Computed values

interstitial N at the (101) twin boundary in MnP-type NiSi (one solute atom per 1.01 nm²) was studied in RPBE (remark: not checked against measurements), where its ground-state-site segregation energy from an interstitial site in bulk NiSi (negative if energetically favourable) equals -1.07 eV.